Simulation summary

| Crystal | Symmetry | System | Method | Density of electronic states g(E) within roughly 0.4 eV on either side of the Fermi level [states/eV per atom] |
|---|---|---|---|---|
| Ba2AgZn7 | #115 | Cd at the Zn position (CdZn) (site 3 of 5), site fraction 1/28 | PBEsol | 0.619 |
| NbReS4 | #2 | - | r2SCAN+D3(BJ) | 0.310 |